First-principles data

crystal & case & method & remark & E$_B$ of occupied level 20 (numbered from the HOMO, degenerate levels grouped) [eV] & E$_B$ of occupied level 21 (numbered from the HOMO, degenerate levels grouped) [eV] \\
\hline
gaseous GaH2(NiPr2) & name: (diisopropylamido)dihydridogallium & G0W0@ωB97X-D3(BJ)//ωB97X-D3(BJ) & not checked against measurements & 25.7 & 27.5 \\